AlNiMg2La in P4/mmm, tetragonal
functional: r²SCAN
C11: 153 GPa
C12: 9.9 GPa
C13: 16.1 GPa
C33: 172 GPa
C44: 34.2 GPa
C66: 27.4 GPa

La3O3Se in R-3, rhombohedral
functional: r²SCAN
C15: -4.3 GPa

SnGa3Y4 in Pmm2, orthorhombic
functional: r²SCAN
C44: 42.1 GPa
C55: 41.9 GPa
C66: 75.8 GPa

TcBr3 in Pmmn
functional: r2SCAN+rVV10
C11: 79.1 GPa
C12: 7.4 GPa
C13: 7.3 GPa
C22: 27.0 GPa
C23: 7.4 GPa
C33: 26.7 GPa

BaTa2O3(PO4)2 in R-3m
functional: r²SCAN
C11: 215 GPa
C12: 77.1 GPa
C13: 42.8 GPa
C33: 102 GPa
C44: 51.1 GPa
C14: 18.3 GPa

V2RuRh3 in P2/m
functional: r²SCAN
C46: 12.5 GPa

ZnAgMgY in F-43m, cubic
functional: r²SCAN
C11: 97.2 GPa
C12: 55.0 GPa
C44: 39.0 GPa

Sr2MnMoO6 in P21/c
functional: r2SCAN+U
C11: 222 GPa
C12: 93.7 GPa
C13: 108 GPa
C22: 204 GPa
C23: 92.8 GPa
C33: 213 GPa